Calculated properties

InGeS3, neutral In vacancy in a sheet, 30-atom cell, from the pure elements
functional: mBEEF
remark: doubtful: it includes the strain energy of another functional's geometry
formation energy: 1.59 eV